DFT results

| Crystal | Case | Method | Remark | Change in the cation's energy on relaxing from the neutral's geometry [eV] |
|---|---|---|---|---|
| gaseous Cu(MeCp)2 | name: bis(methylcyclopentadienyl)copper | ωB97M-V//ωB97X-D3(BJ) | a ground state's spin is unsure; spin-contaminated | -0.41 |
| gaseous Cr(CO)4(PH3) | name: tetracarbonyl(phosphine)chromium | ωB97M-V//ωB97X-D3(BJ) | a ground state's spin is unsure | -0.57 |